Calculations on ordered YTa$_{0.5}$Nb$_{0.5}$O$_{4}$ [C222] (+2.4% uniaxial strain parallel to [001]) with PET-MAD-S 1.6+D3(BJ) (machine-learned potential) yield a strain energy per atom of 2.492 meV atom⁻¹ and an axial stress under uniaxial loading (tensile positive) of 2.376 GPa.

With PBE, we obtain for La2PbSnO6 [R-3] (+2.4% uniaxial strain along [11-20]) a strain energy per atom of 3.580 meV atom⁻¹ and an axial stress under uniaxial loading (tensile positive) of 3.058 GPa.

With r2SCAN, we obtain for ZnGeAs2 [R3m] (+5.4% shear strain between [1-100] and [0001]) a strain energy per atom of 6.555 meV atom⁻¹ and a tangential stress of 1.643 GPa.

Calculations on CuInW2O8 [C2/c] (+1.2% biaxial strain in the (100) plane) with PET-OMAD-S (machine-learned potential) yield a strain energy per atom of 2.038 meV atom⁻¹ and an average in-plane stress (tensile positive) of 2.317 GPa.

With rigid-ion Morse (force field), we obtain for MgZn5O6 [C222] (-1.5% uniaxial strain along [001]) a strain energy per atom of 0.323 meV atom⁻¹ and an axial stress under uniaxial loading (tensile positive) of -0.559 GPa.

Calculations on MoB [I41/amd] (+2% uniaxial strain along [100]) with PET-MAD-S 1.6 (machine-learned potential) yield a strain energy per atom of 4.561 meV atom⁻¹ and an axial stress under uniaxial loading (tensile positive) of 7.037 GPa.

Calculations on ordered NaTa$_{0.5}$Nb$_{0.5}$O$_{3}$ [P4/m] (+3% biaxial strain in (001), no Poisson relaxation) with PBE yield a strain energy per atom of 17.77 meV atom⁻¹ and an average in-plane stress (tensile positive) of 7.741 GPa.

With Stillinger-Weber (force field), we obtain for ZnHgSeTe [R3m] (-4.5% biaxial strain in the (10-10) plane) a strain energy per atom of 31.89 meV atom⁻¹ and an average in-plane stress (tensile positive) of -4.295 GPa.

Calculations on CdO$_{4}$SnZn [Pmma] (+1.6% biaxial strain in (001), no Poisson relaxation) with PBE yield a strain energy per atom of 5.700 meV atom⁻¹ and an average in-plane stress (tensile positive) of 4.355 GPa.

Calculations on fluorite-type cobalt disilicide (biaxially strained by +1.5% in the (001) plane) with SevenNet-0 (machine-learned potential) yield a strain energy per atom of 0.608 meV atom⁻¹ and an average in-plane stress (tensile positive) of 0.616 GPa.

Calculations on C$_{3}$Hf$_{4}$N [R$\bar{3}$m] (biaxially strained by +2.4% in the (11$\bar{2}$0) plane) with PET-OMat-S (machine-learned potential) yield a strain energy per atom of 22.41 meV atom⁻¹ and an average in-plane stress (tensile positive) of 11.66 GPa.

Calculations on ScZnAlO4 [R3m] (+0.75% biaxial strain in the (0001) plane) with PET-OMat-S (machine-learned potential) yield a strain energy per atom of 1.094 meV atom⁻¹ and an average in-plane stress (tensile positive) of 2.085 GPa.

With r2SCAN, we obtain for In5PAs4 [Cm] (-4.5% biaxial strain in the (001) plane) a strain energy per atom of 37.38 meV atom⁻¹ and an average in-plane stress (tensile positive) of -4.897 GPa.

With PET-OMAD-S+D3(BJ) (machine-learned potential), we obtain for a two-dimensional (2D) nanosheet of zirconium(IV) sulfide (ZrS$_{2}$) (uniaxial strain of -0.75% parallel to the shortest primitive vector) a strain energy per atom of 0.492 meV atom⁻¹ and a σ$_{2D}$ (uniaxial, tensile positive) of -0.563 N/m.

Calculations on niobium(IV) bromide (NbBr$_{4}$) [C2/m] (biaxially strained by +4.5% in the (100) plane) with r2SCAN+D3(BJ) yield a strain energy per atom of 14.33 meV atom⁻¹ and an average in-plane stress (tensile positive) of 1.697 GPa.

With SevenNet-l3i5 (machine-learned potential), we obtain for Co2Ni3Si10 [Immm] (+3% uniaxial strain along [100]) a strain energy per atom of 3.612 meV atom⁻¹ and an axial stress under uniaxial loading (tensile positive) of 3.041 GPa.